Zr at the Ga position (ZrGa) in GaAs (gallium arsenide) was studied in HSE06, where its distance from the Zr atom to its nearest neighbour, As (charge +1) equals 2.57 Å and its displacement of the Zr atom from the lattice site (charge +1) equals 0.17 Å.